{"formula": "bond scission in SiBrI* yielding SiBr* + I* on Si-terminated TiSi(210) (axes chosen so that b < c < a)", "xc": "rev-vdW-DF2", "remark": "not checked against measurements", "surface reaction energy ΔE, each adsorbate in its own cell [eV]": 0.11}
{"formula": "diamond cubic Si", "sg": "Fd3̄m", "case": "substitutional gold impurity, charge +1, spin 1, about Cs symmetry, nucleus: Au with 4 Si at 2.44 to 2.47 Å, part of the defect and with the most spin", "xc": "PBEsol on HSE06 geometries", "remark": "the ground state is unsure", "Voronoi atomic spin population ρ [electrons]": 0.279}
{"formula": "Pca2₁ HfO₂ with Zr on 50% of cation sites, the dopants filling neighbouring cation planes one after another along a", "case": "no applied stress or strain, modeled with a Hf₁₆Zr₁₆O₆₄ cell", "xc": "DFT-LDA", "remark": "not checked against measurements", "VRH bulk modulus [GPa]": 232, "G_H [GPa]": 116}
{"formula": "aluminum–tungsten neutral-atom pair in isolation", "case": "lowest electronic state found, unrestricted calculation", "xc": "scalar-relativistic r2SCAN", "number of unpaired electrons (n_α − n_β) at r = 0.7 Å": 1, "number of unpaired electrons (n_α − n_β) at r = 0.8 Å": 1, "number of unpaired electrons (n_α − n_β) at r = 0.9 Å": 1, "number of unpaired electrons (n_α − n_β) at r = 1 Å": 1, "number of unpaired electrons (n_α − n_β) at r = 1.1 Å": 3, "number of unpaired electrons (n_α − n_β) at r = 1.2 Å": 3}
{"formula": "amorphous InGaZnO₄ quenched at 270 K/ps", "case": "Ga atom (bonded to 4 O; 3.66 Å from the defect) at an O vacancy holding one H (charge +1; as H on metal; the missing O was bonded to 2 In, 1 Ga and 1 Zn; nearest metals Ga at 1.8 Å, Zn at 2.2 Å, In at 2.6 Å, In at 2.8 Å and Ga at 3.3 Å)", "xc": "r2SCAN meta-GGA", "remark": "such values missed their lab check; a learned potential made the glass; the sign means little, as η is near 1", "⁷¹Ga C_Q [MHz]": -12.9, "electric-field-gradient (EFG) asymmetry η": 0.97}
{"formula": "Na/1H-TaS₂ monolayer with one upper-face S monovacancy (one Na atom, no substrate)", "case": "as adsorbed, bottom-side approach", "xc": "rev-vdW-DF2", "remark": "the same calculation in r2SCAN+rVV10 missed its lab check", "z − z_mid, with z_mid the mid-plane of the sheet [Å]": -3.35}
{"formula": "wurtzite GaN alloyed with Zn and Zr at 8.33% and 8.33% of the cation sites, respectively", "case": "0 GPa, Ga₄₀Zn₄Zr₄N₄₈ quasirandom supercell, single configuration", "xc": "HSE06 hybrid DFT", "remark": "this method missed its lab check", "calculated electronic band gap (counting any defect levels) [eV]": 2.92}
{"formula": "aqueous speciation reaction [MoOF₃(OH)(H₂O)] + HF = [MoOF₄(H₂O)] + H₂O", "xc": "ωB97M-V/SMD//B3LYP-D4 with 12 explicit outer waters", "remark": "not checked against measurements, and ωB97M-V/SMD's mean absolute error on binding constants is 1.8 log units; a species often fell apart among outer waters", "logarithm of the equilibrium constant (log_10 K) at 25 °C": -3.4, "standard reaction free energy ΔG° at 25 °C [kJ/mol]": 19.5}
{"formula": "amorphous SiO2 with 4.1 OH per nm²", "case": "reaction O-H* + MoCl5 → O-MoCl4* + HCl at a full inhibitor layer of butanoic acid (bound by nPrCOOH + OH* → C4H7O2* + H2O; 3.4 per nm²), less one molecule per cell,, 1.45 nm² cell, gas at 10 Pa", "xc": "transition-state theory on r2SCAN+rVV10", "remark": "not checked against measurements; an unconfirmed saddle; one patch of a glass that a learned potential made; the slab has a lower form; with estimated vibrations", "E_a(from adsorbed state, 400 °C) in the Arrhenius rate law [eV]": 0.95, "base-10 logarithm of the Arrhenius A factor for reaction from the adsorbed precursor state in s⁻¹ at 400 °C": 13.2, "lg(k/s⁻¹) for the reaction starting from the adsorbed state, 400 °C": 6.1, "log10 of the probability of reaction per gas-surface collision at 400 °C": -3.2}
{"formula": "BH₂Cl(ads) → BH₂(ads) + Cl(ads) on the Ni(111) surface", "xc": "optB88-vdW//rev-vdW-DF2", "remark": "the same calculation in rev-vdW-DF2 missed its lab check", "E_a from the adsorbed reactant [eV]": 0.26, "TS energy vs. gas-phase reactant [eV]": -1.51}
{"formula": "bare Mo(110)", "case": "reaction MoO2Cl2 → MoO2Cl* + Cl* at a full inhibitor layer of 1,2,4-triazole (bound by triazole → C2H3N3*; 2.6 per nm²), 1.54 nm² cell", "xc": "r2SCAN+rVV10", "remark": "not checked against measurements", "energy of the transition state with respect to the separated reactants [eV]": -1.47, "energy barrier with respect to the adsorbed state [eV]": 1.35, "reaction energy to the adsorbed products, relative to the separated reactants [eV]": -2.97}
{"formula": "free-standing (001) slab of tetragonal (P42/nmc) HfO₂ with 6 cation layers", "case": "orientation given for a 3.6 × 3.6 × 5.2 Å bulk cell, each surface carrying 2 adsorbed H₂O per 25 Å²", "xc": "r2SCAN+rVV10", "remark": "not checked against measurements; the film left that phase as it relaxed, and what it became depends on the search; sensitive to the arrangement of H", "magnitude of the vacuum-level step across the film [eV]": 0.82}
{"formula": "wurtzite AlN", "sg": "P6₃mc", "case": "phosphorus-on-nitrogen substitution, charge +1, spin 1/2, about C3v symmetry, nucleus: N with 4 Al at 1.85 to 1.91 Å, 3.11 Å from the atom with the most spin, mean of 3 alike", "xc": "HSE06 hybrid DFT", "local p-channel spin population (PAW-sphere projection) [electrons]": 0.047}
{"formula": "gaseous RuH2(PF3)4", "case": "name: dihydridotetrakis(trifluorophosphine)ruthenium", "xc": "binary-encounter-Bethe (BEB) theory on Hartree-Fock orbitals with an ωB97M-V threshold", "remark": "not checked against measurements; Hartree-Fock's electronic state may differ from DFT's", "peak electron-impact total ionization cross section (TICS) [Å²]": 24.3, "incident electron energy at maximum ionization cross section [eV]": 110}
{"formula": "gas-phase reaction ZrCl4(NH3) → ZrCl4 + NH3", "xc": "a collision-limit estimate on PBE0-D3(BJ)", "remark": "not checked against measurements", "upper-limit estimate of log10(k_∞ / s⁻¹) at T = 200 °C": 6.9, "upper-limit estimate of log10(k_∞ / s⁻¹) at T = 300 °C": 8.6, "upper-limit estimate of log10(k_∞ / s⁻¹) at T = 400 °C": 9.8}
{"formula": "a-Si₄O₅N₂", "case": "reaction Si-O + H2O → Si-OH + H-O of one molecule with one Si-O bond, a single 1.65 Å bond, picked for its low TS energy, between the attacked Si (bound to 2 O, 2 N) and the leaving O (bound to 2 Si, bond angle 91°)", "xc": "r2SCAN on r2SCAN+rVV10 geometries", "remark": "not checked against measurements; a learned potential made the glass", "pre-reactive complex energy relative to the separated reactants (free molecule and empty glass) [eV]": -0.08}